Compound & System & Theory & Remark & Result \\
\hline
clean (111) surface of copper & reaction Mo(PhEt)2 → MoC8H10* + C8H10* (Mo(PhEt)2 = bis(ethylbenzene)molybdenum), A = 1.48 nm², P = 10 Pa & transition-state theory on rev-vdW-DF2//r2SCAN+rVV10 & this method missed its lab check on sticking probabilities; a structure isn't fully relaxed; crowded by its periodic images; the adsorbed molecule is an ion; the path was followed in a higher electronic state; the saddle may be that of another motion; with estimated vibrations & log10 of the site-normalised forward rate (s⁻¹) at 250 °C, reverse step neglected -3.2 \\
clean (110) surface of tungsten & reaction HfCp(OMe)3 → C8H13HfO3* + H* (by C-H scission; HfCp(OMe)3 = (cyclopentadienyl)trimethoxohafnium) at a full inhibitor layer of butanethiol (bound by BuSH → C4H9S* + ½ H2; 6.1 per nm²), less one molecule per cell,, A = 1.48 nm², P = 10 Pa & transition-state theory on rev-vdW-DF2//r2SCAN+rVV10 & not checked against measurements; an unconfirmed saddle; assumes that the H is carried off; the inhibitors move aside, over an unknown barrier; the reference layer relaxed to a lower form; with estimated vibrations & log10 of the net rate per site in s⁻¹ at 150 °C, ignoring competing reactions -24.5; log10 of the net rate per site in s⁻¹ at 250 °C, ignoring competing reactions -21.3; log10 of the net rate per site in s⁻¹ at 350 °C, ignoring competing reactions -19.0 \\
hydroxylated hexagonal La2O3(0001) slab with a surface OH concentration of 10.0 nm⁻² & reaction O-H* + HfCl4 → O-HfCl3* + HCl at a full inhibitor layer of aniline (bound by aniline + OH* → C6H6N* + H2O; 3.3 per nm²), A = 1.20 nm², P = 10 Pa & transition-state theory on HSE06-D3(BJ)//r2SCAN+rVV10 & not checked against measurements; from a constrained structure, not a true saddle; the slab has a lower form; the surface has many forms, and lower ones may exist; with estimated vibrations & log10 of the net rate per site in s⁻¹ at 150 °C, ignoring competing reactions -7.7; log10 of the net rate per site in s⁻¹ at 250 °C, ignoring competing reactions -6.0; log10 of the net rate per site in s⁻¹ at 350 °C, ignoring competing reactions -4.9 \\
amorphous HfO2 film surface with an areal OH density of 6.7/nm² & tetrakis(dimethylamido)hafnium adsorbed on a full inhibitor layer of dichlorodimethylsilane (bound by SiMe2Cl2 + H* → SiC2H6Cl* + HCl; 3.3 per nm²), less one molecule per cell,, lateral cell area: 1.19 nm² & transition-state theory on optB88-vdW//r2SCAN+rVV10 & not checked against measurements; one patch of a glass that a learned potential made; with estimated vibrations & Arrhenius activation energy of molecular desorption at 250 °C 0.88 eV; base-10 logarithm of the rate constant for desorption of the intact molecule in s⁻¹ at 150 °C 8.6; base-10 logarithm of the rate constant for desorption of the intact molecule in s⁻¹ at 250 °C 10.6; base-10 logarithm of the rate constant for desorption of the intact molecule in s⁻¹ at 350 °C 12.0 \\
pristine (100) surface of TiN & tricarbonyl(trimethylenemethane)ruthenium adsorbed on a full inhibitor layer of phenylphosphonic acid (bound by PhPO3H2 → PC6H6O3* + ½ H2; 4.5 per nm²), A = 1.78 nm², P = 10 Pa & transition-state theory on optB88-vdW//r2SCAN+rVV10 & not checked against measurements; its electronic state is in doubt; with estimated vibrations & log10(equilibrium coverage) of the molecularly adsorbed species at 250 °C, as a fraction of sites and with reactions neglected -9.4 \\
methylated amorphous SiO2 (a model of SiOCH), with 2.8 Si-CH3 and 1.4 OH per nm² & tris(tert-butoxy)(hydroxy)silane adsorbed on a full inhibitor layer of (dimethylamino)trimethylsilane (bound by SiMe3(NMe2) + H* → SiC3H9* + C2H7N; 0.7 per nm²), 1.45 nm² cell, gas at 10 Pa & transition-state theory on r2SCAN+rVV10 & not checked against measurements; one patch of a glass that a learned potential made; the slab may have a lower form; with estimated vibrations & log10(equilibrium coverage) of the molecularly adsorbed species at 250 °C, as a fraction of sites and with reactions neglected -7.6 \\
hydroxylated m-ZrO2(-111) slab carrying 4.5 bridging OH per nm² & HfCl4 adsorbed on a full inhibitor layer of acetic acid (bound by AcOH + OH* → C2H3O2* + H2O; 4.5 per nm²), less one molecule per cell,, lateral cell area: 1.33 nm² & transition-state theory on r2SCAN+rVV10 & not checked against measurements; with estimated vibrations & Arrhenius activation energy of molecular desorption at 250 °C 2.18 eV; log₁₀ of the Arrhenius prefactor for desorption of the intact molecule, in s⁻¹, at 250 °C 17.3; base-10 logarithm of the rate constant for desorption of the intact molecule in s⁻¹ at 150 °C -8.7; base-10 logarithm of the rate constant for desorption of the intact molecule in s⁻¹ at 250 °C -3.7; base-10 logarithm of the rate constant for desorption of the intact molecule in s⁻¹ at 350 °C -0.4 \\
clean (0001) surface of ruthenium & bis(ethylcyclopentadienyl)ruthenium adsorbed on a full inhibitor layer of (tert-butyl)(dimethylamino)dimethylsilane (bound by SiMe2(tBu)(NMe2) → SiC8H20N* + ½ H2; 1.9 per nm²), less one molecule per cell,, lateral cell area: 1.57 nm² & r2SCAN+rVV10 & not checked against measurements; the inhibitors move aside, over an unknown barrier & adsorption energy for molecular (undissociated) adsorption, negative if favorable -1.77 eV \\
hydroxylated wurtzite ZnO(0001), with 5.6 bridging OH per nm² & bis(ethylcyclopentadienyl)ruthenium adsorbed, 1.08 nm² cell, gas at 10 Pa & transition-state theory on r2SCAN+rVV10 & not checked against measurements; the polar slab has an unscreened field & log10(equilibrium coverage) of the molecularly adsorbed species at 250 °C, as a fraction of sites and with reactions neglected -3.3 \\
non-crystalline Si3N4 with 4.3 surface NH2 and 4.3 surface NH per square nanometer & reaction Ir(MeCp)(chd) → Ir(MeCp)* + chd (Ir(MeCp)(chd) = (1,3-cyclohexadiene)(methylcyclopentadienyl)iridium), lateral cell area: 1.16 nm² & r2SCAN+rVV10 & one patch of a glass that a learned potential made; the saddle covers only part of the step; the slab has a lower form & dTS(Ir–N) of the bond formed in the reaction 2.50 angstrom; Ir-C interatomic distance at the TS geometry (min. of 4 bonds broken in the reaction) 2.24 angstrom; longest iridium–carbon distance in the transition state among the 4 such bonds broken in the reaction 3.87 angstrom; lower bound on the magnitude of the imaginary vibrational frequency at the transition state 97 cm⁻¹ \\
bare Ru(10-10) versus amorphous SiO2 with 4.1 OH per nm² & initial uptake of MoOCl4 with no inhibitor, precursor at 10 Pa & transition-state theory on optB88-vdW//r2SCAN+rVV10 (no better than guessing on published processes) & r2SCAN+rVV10 missed its lab check on sticking probabilities; first steps on ideal surfaces, not a film's selectivity; one patch of a glass that a learned potential made; the slab has a lower form; this approach missed its lab check on selectivity; uptake on Ru(10-10) may be too high & log10(R_Ru(10-10)/R_SiO2) for uptake at 250 °C 1.1; log10(R_Ru(10-10)/R_SiO2) for uptake at 400 °C 1.9; log10(R_Ru(10-10)/R_SiO2) for uptake at 550 °C 2.4 \\
4H-SiC(0001), with one H on each top Si atom & reaction Si-H* + MoF6 → Si-F* + MoHF5, 0.98 nm² cell, gas at 10 Pa & transition-state theory on rev-vdW-DF2//r2SCAN+rVV10 & this method missed its lab check on sticking probabilities; an electron probably moves on adsorption; on the hexagonally stacked one of this polytype's two terraces & log10 of the net rate per site in s⁻¹ at 150 °C, ignoring competing reactions -14.6; log10 of the net rate per site in s⁻¹ at 250 °C, ignoring competing reactions -11.8; log10 of the net rate per site in s⁻¹ at 350 °C, ignoring competing reactions -9.9; log10 of the net rate per site in s⁻¹ at 450 °C, ignoring competing reactions -8.5 \\